Simulation summary

| crystal | symmetry | system | method | remark | ⁹¹Zr principal hyperfine coupling constant of smallest magnitude [MHz] | A(⁹¹Zr) principal value (middle in magnitude) [MHz] | ⁹¹Zr hyperfine interaction tensor eigenvalue of greatest magnitude [MHz] |
|---|---|---|---|---|---|---|---|
| monoclinic ZrO2 | P21/c | La on Zr's site next to N on O's site, charge +3, spin 1/2, on the O site with 3 Zr at a mean 2.09 Å, about C1 symmetry, nucleus: Zr with 7 O at 2.04 to 2.44 Å, 3.41 Å from the atom with the most spin | HSE06 hybrid DFT | the isotropic part is numerically unsure by about 3 MHz; the isotropic part lacks core polarization | -5.41 | -5.53 | -10.2 |